Q: What does hybrid DFT (HSE06) give for monoclinic Cs₃RbPb₄Br₁₂ (space group Pm) (remark: doubtful: it includes the strain energy of another functional's geometry)?
A: The energy of mixing from CsPbBr3 and RbPbBr3 in the Pnma structure is 0.034 meV/atom.